DFT results

Task: estimate the WC result for a neutral Y vacancy (next to 4 Bi and 2 Se) in Y5Bi4Se [I4/m] (30 atoms/cell).
Answer: electronic density of states near the Fermi level (within about 0.4 eV) 0.228 states/eV per atom

Task: estimate the hybrid DFT (HSE06) result for a 2D sheet of platinum(IV) selenide.
Answer: EA 4.18 eV

Task: estimate the vdW-DF result for the (0 0 1) facet of pyroxene-type BiGaO3 (9.9 Å thick) (remark: doubtful: it includes the strain energy of another functional's geometry).
Answer: surface energy 1.33 J/m^2

Task: estimate the DFT-LDA result for the (11-20) surface of BaCaAs2 [P-6m2] (11.8 Å film) (remark: doubtful: it includes the strain energy of another functional's geometry).
Answer: surface energy 0.82 J/m^2

Task: estimate the SevenNet-l3i5 (machine-learned potential) result for La3ZnAl3Si2 [P-62m].
Answer: volume per atom 22.4 Å³/atom

Q: What does DFT-LDA give for a 2D sheet of cadmium diiodide?
A: The theoretical largest gap near EF is 2.428 eV and the theoretical E_LUMO − E_HOMO is 2.428 eV.

Task: estimate the PET-OMat-S (machine-learned potential) result for RuPd2Pt6 [Immm].
Answer: E_form 0.00 eV per atom

Task: estimate the DFT-LDA result for YNiO3 [Pnma].
Answer: theoretical energy band gap 0.00 eV

Q: What does mBEEF give for the (11-20) facet of YZrN2 [R-3m] (13.2 Å thick)?
A: The electronic density of states near the Fermi level (within about 0.2 eV) is 0.346 states/eV per atom.

Q: What does MACE-MPA-0 (machine-learned potential) give for the (1 0 0) facet of melilite-type Ba2CuGe2O7 (8.5 Å thick)?
A: The surface energy is 1.27 J/m^2.

Q: What does hybrid DFT (HSE06) give for caesium hexachlorotantalate [C2/m]?
A: The volume per atom is 36.0 Å³/atom.

Task: estimate the hybrid DFT (HSE06) result for the (10-11) facet of tin sesquiselenide [R-3c] (8.7 Å thick) (remark: doubtful: it includes the strain energy of another functional's geometry).
Answer: surface energy 0.21 J/m^2